Calculated properties

formula	space group	case	method	remark	result
MoAl12	Im-3	(110) surface, ending in 2 Al over 2 Al and 2 Al	r²SCAN	-	work function 4.67 eV
In2(CN2)3	R-3c	(11-20)-oriented surface, outermost layer CN4, subsurface 2 C, from the bulk band edges	r²SCAN	-	electron affinity 4.60 eV
Ba3Al2F12	Pnnm	interstitial fluorine, at the defect's most favorable μ limit	r²SCAN with HSE06 band edges	-	formation energy with Fermi level in mid gap -0.44 eV
Mg(ClO4)2	P21/c	(011)-oriented surface, outermost layer O, subsurface a half-occupied layer of O, Cl and 2 O, from the bulk band edges	HSE	-	electron affinity 2.71 eV
CaHfTi2O7	P-1	hafnium-site vacancy, 2i site, fractional coordinates 0.25, 1.0, 0.48, growth regime where this defect forms most readily	r²SCAN with HSE06 band edges	-	formation energy with Fermi level at valence band top (charge -4) 13.41 eV
kesterite Cu2ZnSnSe4	I-4	Mg on Cu's site, site 2c at 0 0.5 0.25	r²SCAN with HSE06 band edges	-	transition level above valence band (+1/0) 0.77 eV; transition level below conduction band (+1/0) 0.01 eV
TaRuPd2	P4/mmm	(100)-oriented surface, outermost layer TaPd, subsurface RuPd	r²SCAN	-	work function 4.52 eV
Sc4In2O9	P-3c1	-	r²SCAN	-	energy above hull 45 meV/atom; cohesive energy 6.24 eV/atom; density 5.08 g/cm³
Cu2Hg0.75Fe0.25GeS4	I-42m	random alloy	r²SCAN	-	mean nearest neighbour distances (Hg–S) 2.56 Å; mean nearest neighbour distances (Fe–S) 2.34 Å
Zr3O3N2	Cm	fluorine replacing oxygen, under growth conditions most conducive to the defect, on the 2a site at (0.9, 0, 0.55)	r²SCAN with HSE06 band edges	-	formation energy with Fermi level at valence band top (charge +1) -2.36 eV; formation energy with Fermi level at valence band top (charge 0) 1.48 eV
gamma-Y2Si2O7	-	magnesium replacing yttrium	r²SCAN with HSE06 band edges	further charges may be stable	unpaired electrons (charge 0) 1; unpaired electrons (charge -1) 0.00
Cr3Ge	Pm-3n	(110) surface, ending in half a plane of Cr over Cr and Cr	r²SCAN	-	work function 4.27 eV
Mo9Se11	P63/m	(10-10)-oriented surface, outermost layer Se, subsurface 2 Se	r²SCAN	-	tensile surface stress averaged over directions 0.0 N/m
spinel Sn3N4	Fd-3m	hydrogen interstitial	r²SCAN with HSE06 band edges	-	transition level below conduction band (+1/0) 0.01 eV
Te4O9	R-3	sulfur replacing oxygen, Wyckoff position 18f (0.03, 0.18, 0.9), chemical potentials set by the host's decomposition products	r²SCAN+rVV10 with HSE06 band edges	further charges may be stable	formation energy with Fermi level in mid gap 5.52 eV
Ag10Si4O13	P-1	silicon-site vacancy, Wyckoff site 2i, x = 0.22, y = 0.58, z = 0.75	HSE	-	transition level above valence band (0/-1) 0.74 eV; transition level below conduction band (0/-1) 0.89 eV
alpha-CaSiN2	-	carbon replacing nitrogen, Wyckoff position 8c at (0.15, 0.72, 0.04)	r²SCAN with HSE06 band edges	-	emission width at 300 K (electron capture at charge 0) 0.63 eV
Sr2SiS4	P21/m	S vacancy, site 4f at 0.01 0.5 0.74, in the growth that favours it most	r²SCAN with HSE06 band edges	further charges may be stable; By its imaginary polar vibration the perfect crystal would distort at 0 K, and these numbers are for the undistorted form	formation energy with Fermi level at valence band top (charge +2) -2.11 eV; formation energy with Fermi level at valence band top (charge +1) -0.10 eV; formation energy with Fermi level at valence band top (charge 0) 1.51 eV
Ba2Zn2B6O13	P-1	(001)-oriented surface, outermost layer Zn, subsurface 2 O, from the bulk band edges	HSE	-	ionization energy 7.17 eV
Mo0.5Mn0.5O2	P42/mnm	chemically disordered alloy	r²SCAN+U	-	mean sizes of spin moments in atomic spheres (Mn) 3.43 μB; mean sizes of spin moments in atomic spheres (Mo) 0.65 μB; mean sizes of spin moments in atomic spheres (O) 0.05 μB
LaSeF	P63/mmc	(0001)-oriented surface, outermost layer a half-occupied layer of Se, subsurface LaF, from the bulk band edges	HSE	-	ionization energy 7.21 eV
SrY2O4	Fd-3m	strontium-site vacancy	r²SCAN with HSE06 band edges	-	emission width at 300 K (electron capture at charge -1) 0.67 eV
AgCuGa2Te2Se2	C2	selenium-site vacancy, at the defect's most favorable μ limit	r²SCAN+rVV10 with HSE06 band edges	-	formation energy with Fermi level in mid gap 1.48 eV
Sr2CuFeO3S	P4/nmm	neutral Cu vacancy, Cu-rich	r²SCAN	-	unrelaxed formation energy 0.23 eV
Zn2OS	I-42d	(101)-oriented surface, outermost layer a half-occupied layer of Zn, subsurface S, from the bulk band edges	r²SCAN	-	electron affinity 4.57 eV
Nb2B3	Cmcm	Cu at infinite dilution	r²SCAN	it replaces B; with a chemical potential of -0.56 eV for the replaced atom	heat of solution from its element 1.09 eV
SrNb2O3(PO4)2	R-3m	(0001)-oriented surface, outermost layer a half-occupied layer of Sr, subsurface O, from the bulk band edges	HSE	-	electron affinity 3.05 eV
ScV2Al20	Fd-3m	dilute Mn solute	r²SCAN	it replaces Al; with a chemical potential of 0.0 eV for the replaced atom	heat of solution from its element -0.62 eV
Sr7GeN6	Pbcn	chromium replacing germanium	HSE	further charges may be stable	transition level above valence band (+2/+1) 1.41 eV; transition level below conduction band (+2/+1) 0.75 eV
CaCN2	R-3m	interstitial nitrogen	DD-RSH-CAM	-	transition level above valence band (+1/0) 2.57 eV; transition level below conduction band (+1/0) 3.68 eV; transition level above valence band (0/-1) 3.28 eV; transition level below conduction band (0/-1) 2.97 eV; transition level above valence band (-1/-2) 4.75 eV; transition level below conduction band (-1/-2) 1.50 eV
WS2	P-6m2	oxygen replacing sulfur, 2g position, fractional coordinates 0, 0, 0.4, growth environment where the defect forms most readily	r²SCAN+rVV10 with HSE06 band edges	-	formation energy with Fermi level at valence band top (charge 0) 0.45 eV
Ag2SnSe2S	Cmc21	-	r²SCAN+rVV10	-	volume 26.0 Å³/atom